DFT results

Tl₂HgI₄ in P2₁ by r2SCAN -> calculated band gap 2.33 eV
Cr₂NiB₂ in Immm by r2SCAN -> calculated band gap 0.29 eV
ordered K₀.₂₅Na₀.₇₅H in Pm3̄m by DD-RSH-CAM -> calculated band gap 5.68 eV
RbAuSe in Cmme by r2SCAN+rVV10 -> calculated band gap 1.69 eV
Li2SiS3 in Cmc21 by DD-r2SCANH -> calculated band gap 5.05 eV
Na₃Ni₄O₈ in P2/m by r2SCAN+U -> calculated band gap 0.00 eV
Gd₄ZnAl in I422 by PBE -> calculated band gap 0.00 eV
AgAuBr₄ in P2₁/c by HSE06 -> calculated band gap 1.08 eV
Hf₅Pt₃ in P6₃/mcm by r2SCAN -> calculated band gap 0.00 eV
Ca(OH)Br in P63mc by rev-vdW-DF2 -> calculated band gap 4.41 eV
Na₂S (sodium sulphide) in I4₁/acd by r2SCAN -> calculated band gap 2.96 eV
RbZnIn₂P₃ in P4₂/mmc by HSE06 -> calculated band gap 1.13 eV
ordered RbI₀.₇₅Br₀.₂₅ in Cmmm by r2SCAN+rVV10 -> calculated band gap 4.35 eV
NaWOF₂ in Pna2₁ by r2SCAN+rVV10 -> calculated band gap 0.83 eV
SrLaCuCoO₅ in P4mm by r2SCAN -> calculated band gap 0.43 eV
ordered Hf₀.₅Ti₀.₅O₂ in I4₁/a by PBE -> calculated band gap 3.24 eV; vs observed: Hf0.5Ti0.5O2 (orthorhombic, Pbcn): optical gap 3.42 eV (nanostructure, nanocrystalline sputtered film, allowed indirect transition, optical transmission)